DFT results

We ran PET-OMAD-S (machine-learned potential) on BiCuOSe(100) (P4/nmm) (4.0 Å thick film) and found that its surface energy σ is 0.46 J m-2.